At the r2SCAN meta-GGA level, P migration by the interstitial mechanism in Ru (P63/mmc) (at the highest saddle for diffusion in three dimensions, P next to 4 Ru) shows a minimum P-Ru distance of 2.04 Å, a distance between the P atom and the closest Ru site of the perfect lattice of 1.42 Å and a phosphorus hopping distance of 1.57 Å.